When CrMoN2 (Pmm2, no. 25) is calculated with PBEsol, the unit cell dimension a is 2.705 Å, the lattice parameter b is 2.765 Å, the cell parameter along the c axis is 4.759 Å, the density is 8.208 g/cm³ and the mean NN distance is 2.074 Å.

We ran MACE-MPA-0 (machine-learned potential) on As2Sb2Se3Te3 (C2/m) and found that its mean atomic volume is 30.6 Å3/atom.

We ran r2SCAN on CrMnPt2Cd2 (Pm) and found that its density of states N(E) averaged over approximately EF ± 0.4 eV is 0.443 states/eV per atom and its largest on-site spin moment is 4.221 μ_B.

When MnS (P63/mmc, no. 194) is calculated with r2SCAN, the calculated bandgap is 0.86 eV.